* Cd₅Mg₂Te₇ in R3m, rhombohedral, under uniaxial strain of -2.4% in the [0001] direction, other dimensions fixed: HSE06 theoretical bandgap 1.89 eV